According to DD-RSH-CAM, Br on As's site in zinc-blende GaAs (remark: further charges may be stable) has a (+2/+1) double donor level above the valence band of 1.42 eV and a (+2/+1) double donor level below the conduction band of 0.11 eV.